formula	symmetry	system	theory	remark	result
diniobium carbide	P-3m1	-	PBEsol	-	average DOS within approximately ±0.2 eV of the Fermi level 0.482 states/eV per atom; mean carrier speed at the Fermi energy 2.758 10⁵ m/s
Mg2TiAu3	P4/mmm	-	LDA	-	average DOS within approximately ±0.2 eV of the Fermi level 0.590 states/eV per atom; spin polarisation near the Fermi level 8.42 %; largest on-site spin moment 0.653 Bohr magnetons
SrZn3(100) surface	Pmmn	4.3 Å thick film	PBEsol	doubtful	average DOS within approximately ±0.2 eV of the Fermi level 0.775 states/eV per atom
Hf3Cr2N5(001) surface	I4/mmm	10.9 Å thick film	PBEsol	-	average DOS within approximately ±0.2 eV of the Fermi level 0.393 states/eV per atom; spin polarisation near the Fermi level 0.85 %; largest on-site spin moment 2.331 Bohr magnetons
W3MoC4	-	(100) film, about 7 Å thick ({11-20} on the underlying hexagonal axes), with V for the outermost Mo	HSE06	doubtful	average DOS within approximately ±0.2 eV of the Fermi level 0.333 states/eV per atom
TaSeTe	P3m1	isolated sheet, number of layers: 4	r2SCAN+SOC	-	average DOS within approximately ±0.2 eV of the Fermi level 0.630 states/eV per atom
NbNi3	-	thin (001)-oriented layer, thickness t ≈ 14 Å	PBEsol	-	average DOS within approximately ±0.2 eV of the Fermi level 0.659 states/eV per atom
AgCu(110) surface	P4/mmm	4.1 Å thick film	vdW-DF-C09	doubtful	average DOS within approximately ±0.2 eV of the Fermi level 0.240 states/eV per atom
Ti2GaC(11-20) surface	R-3m	6.1 Å thick film	LDA	-	average DOS within approximately ±0.2 eV of the Fermi level 0.846 states/eV per atom
LiTl	Pm-3m	-	rev-vdW-DF2	-	average DOS within approximately ±0.2 eV of the Fermi level 0.343 states/eV per atom; mean carrier speed at the Fermi energy 13.09 10⁵ m/s
Y3PtZn3Si2	-	(10-10) film, about 12 Å thick (on the ordered crystal's own axes)	PBEsol	-	average DOS within approximately ±0.2 eV of the Fermi level 0.501 states/eV per atom
Sc2ZrN3(001) surface	Immm	4.8 Å thick film	r²SCAN	-	average DOS within approximately ±0.2 eV of the Fermi level 0.348 states/eV per atom